Calculated properties

We ran revPBE on vanadium(IV) oxide (Fm-3m) and found that its softest optical mode frequency at q = 0 (negative if unstable) is -81.28 cm⁻¹.
When L12 PdAu3 (Pm-3m) (+1.5% uniaxial strain along [001]) is calculated with PET-OMat-S (machine-learned potential), the softest optical mode frequency at q = 0 (negative if unstable) is 83.94 cm⁻¹.
We ran SevenNet-0 (machine-learned potential) on NaMg<sub>4</sub>Sc (F-43m) and found that its softest optical mode frequency at q = 0 (negative if unstable) is 92.40 cm⁻¹.
When MgCd<sub>4</sub>S<sub>5</sub> (R3m) is calculated with MACE-MPA-0 (machine-learned potential), the softest optical mode frequency at q = 0 (negative if unstable) is 28.08 cm⁻¹.
We ran PBE on silver cobaltite (R-3m) (uniaxial [0001] strain of +1.5%) and found that its softest optical mode frequency at q = 0 (negative if unstable) is 81.75 cm⁻¹.
When TaSiC<sub>2</sub> (P3m1) is calculated with PBEsol, the softest optical mode frequency at q = 0 (negative if unstable) is 139.0 cm⁻¹.
When Ga<sub>3</sub>AlN<sub>4</sub> (P-43m) (uniaxial [111] strain of +1%) is calculated with PBE, the softest optical mode frequency at q = 0 (negative if unstable) is 185.4 cm⁻¹, the average ε<sub>∞</sub> is 5.643, the static refractive index n(0) averaged over directions is 2.375 and the refractive index difference n<sub>e</sub> − n<sub>o</sub> is 0.017.
We ran LDA on In<sub>2</sub>GaPAs<sub>2</sub> (Cm) and found that its softest optical mode frequency at q = 0 (negative if unstable) is 57.47 cm⁻¹.
We ran MACE-MPA-0+D3(BJ) (machine-learned potential) on α-titanium nitride bromide (uniaxial [001] strain of -1.5%) and found that its softest optical mode frequency at q = 0 (negative if unstable) is 74.35 cm⁻¹.
We ran PET-OMat-S (machine-learned potential) on CoAgAlSb (Pmn2<sub>1</sub>) and found that its softest optical mode frequency at q = 0 (negative if unstable) is 29.07 cm⁻¹.
When ScInN<sub>2</sub> (P-3m1) is calculated with MACE-MPA-0 (machine-learned potential), the softest optical mode frequency at q = 0 (negative if unstable) is 71.02 cm⁻¹.
We ran rigid-ion Morse (force field) on SnSiO4 (P2) and found that its softest optical mode frequency at q = 0 (negative if unstable) is 48.02 cm⁻¹.